Calculated properties

pristine Ir(111) slab, gain peak (mostly the C-H stretch of CH3 bonded to N) in the infrared difference spectrum (after less before, reacting groups only, field normal to the surface, 20 cm-1 line width) of the step Ti(NMe2)4 → Ti(NMe2)3* + NMe2*, 1.0 nm² supercell; r²SCAN+rVV10 (remark: such values missed their lab check in r2SCAN+rVV10; the product may have lower forms); harmonic frequency: 2994 cm-1
hydroxylated (-111) face of monoclinic-phase HfO2 bearing 2.3 terminal and 2.3 bridging OH groups per square nanometer, C atom (in C9H16HfN2; bonded to 2 H, N and Hf) of the adsorbed product of the step O-Hf(C5H5)(NMe2)2* + O → O-Hf(C5H5)(NMe2)(NMeCH2)* + OH (earlier: HfCp(NMe2)3 binds at O-H and loses NMe2 as HNMe2), θ = 0.76 nm⁻²; PBEsol ΔSCF on r²SCAN+rVV10 geometries (remark: not checked against measurements; the product may have lower forms); XPS C 1s chemical shift referenced to C bonded to 3 H and one N in gaseous tris(dimethylamido)cyclopentadienylhafnium: -1.24 eV
bare Mo(110), band of the C-H stretch of CH3 bonded to C (the higher in wavenumber of 2 such; one mode per cell) at the reacting site before the step Et* → CH2=CH2* + H* (earlier: Et is adsorbed alone), 1.1 nm² cell; rev-vdW-DF2; mean internuclear distance r of the bonds taking part in the stretch: 1.101 Å
2H-MoS2 (P63/mmc) with P on 1.56% of the S sites (5.8×10²⁰ cm⁻³), bulk layered crystal, periodic array of neutral dopants, at the undoped r2SCAN+rVV10 lattice, site symmetry 3m; r²SCAN+rVV10 (remark: not checked against measurements); mean NN distance d_NN of P: 2.429 Å; P off-center displacement: 0.05 Å; average nearest-neighbor distance of the replaced atom in the undoped crystal: 2.405 Å
amorphous Ga-Zn-O with Ga:Zn = 1:5, O atom (bonded to 1 Ga and 2 Zn at 1.81 to 1.92 Å) (the lower in coupling of 2 such), melt-quench model no. 6, without defects; LAK on r²SCAN geometries (remark: such values missed their lab check; a learned potential made the glass); nuclear quadrupole coupling constant C_Q of ¹⁷O: 3.91 MHz
monoclinic ZrO2, pair made of gallium on the zirconium site and gallium on the zirconium site, charge -1, spin 1/2, about C1 symmetry, nucleus: O with 1 Ga at 1.91 Å and 2 Zr at 2.10 to 2.13 Å, 2.77 Å from the atom with the most spin; HSE06 hybrid DFT (remark: this charge is never the stable one); PAW-sphere p spin population of the atom: 0.015 electrons
interstitial O atom in the vicinity of the a-SiO2/a-InGaZnO4 interface, 4.7 Å into the amorphous InGaZnO4 from interface 1, bonded to 1 Ga + 1 In + 1 O at charge +2, bonded to 2 Ga + 2 In at charge -2, Fermi level at the VBM of amorphous InGaZnO4, against O2 molecules; r2SCAN meta-GGA (remark: one site in one model; the defect moves or rebonds away from this site; not checked against measurements); defect formation energy in charge state 0: 0.88 eV
pristine copper (100) substrate, C atom (bonded to H, 2 C and Hf; one of 5 alike) of intact adsorbed HfCp(NMe2)3, θ = 0.99 nm⁻²; r²SCAN ΔSCF on r²SCAN+rVV10 geometries (remark: its lab check passed, but had no case like this; the hole is probably overscreened in this small cell; a charge-transfer final state, so the main line may lie higher); C 1s BE (vs. E_F, one-point calibration to experiment): 285.50 eV
Ta3N5 (amorphous), reaction Ta-N + NH3 → Ta-NH2 + H-N of one molecule with one Ta-N bond, one bond selected for low E_TS, r = 1.97 Å, CN(attacked Ta) = 5 N, CN(leaving N) = 3 Ta, θ(Ta–N–Ta) = 100° and 135° relative to the bond; transition-state theory on r²SCAN+rVV10 (remark: not checked against measurements; a learned potential made the glass; other bonds change too; the search is unsure in glasses with a metal; the attacked bond doesn't fully break; no tunnelling or back reaction); decadic logarithm of the rate in s⁻¹, normalised per bond, with the dissolved molecules in equilibrium with 1 bar of gas at 400 °C: 1.9; decadic logarithm of the rate in s⁻¹, normalised per bond, with the dissolved molecules in equilibrium with 1 bar of gas at 900 °C: 3.2
single S adatom on bare CoSi2(111), ending in a Si-Co-Si trilayer; r²SCAN+rVV10; d(ad–Co), shortest, most stable site: 2.25 Å; z_ad − z_top(clean) at the lowest-energy site: 1.44 Å; q_Bader at the most stable adsorption site: -1.00 e; magnitude of the Hirshfeld atomic spin population N↑ − N↓ of the adatom at the minimum-energy site: 0.00 μB
ferroelectric Pca2_1 ZrO2(111) film sandwiched between Ru(0001) electrodes under short-circuit conditions, 6 cation planes thick, hcp Ru strained to fit the film, abrupt single-domain model, polarization counted from cubic fluorite, polarized from bottom to top, with one O vacancy just under cation plane 3 from the bottom (by its place in the cubic fluorite), on a site that is threefold in the bulk, one per 46 Å², neutral cell; PBEsol on r²SCAN+rVV10 geometries (remark: not checked against measurements; includes a change in the film far from the defect); defect formation energy of the vacancy (chemical potential from O2 at 0 K, no correction applied): 5.75 eV
reaction Cu(iPr-amd)* → Cu* + iPr-amd* on Al-terminated θ-CuAl2(001) precovered with 2.7 CH3CH(CH2)CH3 per nm², 1.83 nm² cell, iPr-amd: N,N'-diisopropylacetamidinate; harmonic transition-state theory on rev-vdW-DF2 (remark: this method missed its lab check on clean surfaces' barriers; the surface itself rearranges; the layer rearranges into a lower form than its reference; counts from the reactant's rearranged layer; the search may have missed a lower arrangement of the layer; may be too fast, as any rise to the separated fragments isn't counted); 200 °C forward rate constant, log10(k/s⁻¹): 4.4; 300 °C forward rate constant, log10(k/s⁻¹): 5.8; 400 °C forward rate constant, log10(k/s⁻¹): 6.8
amorphous InGaZnO_x (In/Ga/Zn molar ratio 2/3/1), hydroxyl's O at interstitial H (charge +1); r²SCAN with a full core hole (remark: such values missed their lab check; a learned potential made the glass; some sites aren't minima in HSE06; some sites include a lasting rearrangement of the glass); O K-edge NEXAFS centroid shift from the defect-free reference at the same atom, averaged over 6 sites with 3 In nearest neighbors: 0.92 eV; site-averaged oxygen K-edge X-ray absorption centroid shift (9 sites bonded to 1 indium and 1 gallium atoms, each referenced to the same atom without the defect): 0.90 eV; site-averaged oxygen K-edge X-ray absorption centroid shift (3 sites bonded to 1 indium and 2 gallium atoms, each referenced to the same atom without the defect): 1.19 eV; O K-edge NEXAFS centroid shift from the defect-free reference at the same atom, averaged over 4 sites with 1 In, 1 Ga and 1 Zn nearest neighbors: 0.82 eV
O vacancy near the interface of HfO2/SiO2 on Si(001), 0.8 Å into amorphous SiO2 from interface 3 (second SiO2/HfO2 interface), site bonded to 2 Hf and 1 Si; HSE06 hybrid DFT (remark: one site in one model; this method missed its lab check); 177Hf isotropic hyperfine interaction at the main spin-bearing atom, charge state +1: 323.2 MHz
gaseous GeCl3(NiPr2), name: trichloro(diisopropylamino)germane; binary-encounter-Bethe (BEB) theory on G0W0 levels//ωB97X-D3(BJ) (remark: this method missed its lab check); total electron ionization (EI) cross-section maximum: 32.6 Å²
bond scission in HCOOH* to give HCO* and OH* on Ru(10-15) with a pre-existing C2H5 adlayer of density 5.9 nm⁻², 1.35 nm² surface supercell; r²SCAN+rVV10//rev-vdW-DF2 (remark: the same calculation in rev-vdW-DF2 missed its lab check on clean surfaces' barriers; the layer has a lower arrangement that the search missed; the barrier may be too high, as the path starts above the reactants' lowest state; the layer rearranges into a higher form than its reference, and a lower one may exist; the search may have missed a lower arrangement of the layer); E_TS(covered) − E_TS(clean), both relative to the gas phase: 1.11 eV
a-Ga2O3, O atom (bonded to 3 Ga at 1.84 to 2.10 Å) (the higher in coupling of 2 such), melt-quench model no. 7, without defects; LAK on r²SCAN geometries (remark: such values missed their lab check; a learned potential made the glass); nuclear quadrupole coupling constant C_Q of ¹⁷O: 5.55 MHz
hydroxylated rutile SnO2(110), with 4.7 terminal OH and 4.7 bridging OH per nm², C atom (in CHO2; bonded to H and 2 O) of the adsorbed product of the step OH* + HCOOH → O2CH* + H2O, coverage 0.78 per nm²; r²SCAN on r²SCAN+rVV10 geometries (remark: the product may have lower forms); ground-state Bader charge of C: 1.69 e
clean RuO2(110) surface, ordered monolayer of the amine C18H39N (R-NH2 → RNH2*, R = octadecyl), Γ = 3.4 molecules nm⁻², 2/cell; optB88-vdW on rev-vdW-DF2 geometries (remark: not checked against measurements; r2SCAN+rVV10's magnetism here may be an artefact; noisy by about 0.05 eV); bare-substrate work function: 5.75 eV
amorphous In-Ga-O with In:Ga = 2:1, O atom (neighbours Ga at 1.86 Å (which has 4 O), In at 2.25 Å (5 O), In at 2.35 Å (6 O), In at 2.41 Å (6 O); 2.4 Å from the defect) at an O vacancy (charge 0; the missing O was bonded to 1 In and 2 Ga; nearest metals Ga at 1.7 Å, Ga at 2.0 Å, In at 2.4 Å, In at 2.9 Å and Ga at 3.7 Å), broadened by 1 eV, energy scale aligned to the experimental peak of ZnO; r²SCAN with a full core hole (remark: not checked against measurements; a learned potential made the glass; it may ionize in a larger cell); maximum cross-section σ_max of the 1st of 3 O K-edge absorption peaks: 1.39 Mb; O K-edge XAS peak cross-section (peak 2 of 3): 0.72 Mb; σ_peak (O K-edge XAS, peak 3 of 3): 0.46 Mb
zinc-blende Ge0.5Si0.5, cadmium on the silicon site, ordered approximant, net defect charge -2 e, 1×10²⁶ defects/m³, e-ph scattering omitted; PBEsol (partly with r²SCAN force constants) + T-matrix and Boltzmann transport (remark: the same calculation in r2SCAN missed its lab check on dopants that give free carriers; the real, disordered material conducts heat much less well); mean phonon-defect scattering rate τ⁻¹ at 0.5 THz from the force-constant perturbation V_K alone: 0.027 ns⁻¹; mean phonon-defect scattering rate τ⁻¹ at 1 THz from the force-constant perturbation V_K alone: 0.48 ns⁻¹; mean phonon-defect scattering rate τ⁻¹ at 1.5 THz from the force-constant perturbation V_K alone: 4.1 ns⁻¹; mean phonon-defect scattering rate τ⁻¹ at 2 THz from the force-constant perturbation V_K alone: 140 ns⁻¹; mean phonon-defect scattering rate τ⁻¹ at 3 THz from the force-constant perturbation V_K alone: 82 ns⁻¹; mean phonon-defect scattering rate τ⁻¹ at 4 THz from the force-constant perturbation V_K alone: 66 ns⁻¹
3C-GaP, nickel on the gallium site, M_tot = 3 μ_B at q = 0, M_tot = 2 μ_B at q = -1; r2SCAN meta-GGA; generalized coordinate change ΔQ, charge states 0/-1: 1.79 amu^½ Å; maximum ionic displacement between the 0 and -1 charge states: 0.11 Å
bare hexagonal La2O3(0001), ordered monolayer of the thiol C10H5F17S (R-SH → RS* + H*, R = 1H,1H,2H,2H-perfluorodecyl, H* on a surface anion), 2.99 molecules per nm², 2 per cell; r²SCAN+rVV10 on rev-vdW-DF2 geometries (remark: not checked against measurements; includes a rearrangement of the surface); grafting energy per molecule from the vapour onto the ungrafted surface (favourable when negative): -2.02 eV
Si(100)-(2×1):H with H–Si–Si–H dimers, C atom (in C5H5Mn; bonded to H, 2 C and Mn; one of 5 alike) of the adsorbed product of the step Si-H* + MnCp2 → Si-Mn(C5H5)* + CpH, θ = 0.85 nm⁻²; PBEsol ΔSCF on r²SCAN+rVV10 geometries (remark: not checked against measurements; the product may have lower forms); ΔE_B(C 1s) relative to C bound to 4 H in CH4(g): -1.10 eV